* CaCu5-type Ni₅Y, Hf_{Y} center, 1 of 6 replaced: LDA electronic density of states near the Fermi level (within about 0.4 eV) 1.217 states/eV per atom, spin polarisation of the electronic states near the Fermi level -7.84 %, maximum spin magnetic moment on a single atom 0.113 Bohr magnetons